vdW-DF gives ZnVO3 (space group Cmcm, no. 63) a maximum spin magnetic moment on a single atom of 0.995 μ_B.

PBE+U predicts that La2Cr2SiO9 (space group C2/m) has a maximum spin magnetic moment on a single atom of 2.470 μ_B.